DFT results

Task: estimate the HSEsol result for Ba2Mn2Sb2O (P6_3/mmc) (at the lattice parameters of Ba2Mn2Bi2O).
Answer: magnetic moment 1.4 μB per atom